Simulation summary

compound, symmetry, method, remark, result
tetragonal TaPtAl intermetallic, I4mm, r²SCAN+D3(BJ), -, cell volume per atom 15 Å^3/atom
trigonal cadmium mercury zinc telluride (Cd3HgZn2Te6), P3m1, HSE06 hybrid DFT, without LO-TO splitting, highest-frequency Γ mode without LO–TO splitting 188 cm-1
hexagonal tantalum osmium phosphide (TaOsP), P-62m, GGA-PBEsol, -, elastic tensor component C33 363.2 GPa; elastic tensor component C44 76.91 GPa; polycrystalline Poisson's ratio ν (Hill average) 0.347; longitudinal wave speed c_L in a polycrystal 5.232 km s⁻¹; shear sound speed (polycrystalline) 2.535 km s⁻¹; elastic Debye temperature θ_D 350.6 K
trigonal O1 Po2 Rb6, P-3m1, rev-vdW-DF2, doubtful: it includes the strain energy of another functional's geometry, enthalpy of formation -1.0 eV/atom